Simulation summary

Calculations on F [R-3m] with BLYP+D3 yield a lowest Γ-point phonon frequency excluding acoustic modes (imaginary reported as negative) of 100.1 cm-1.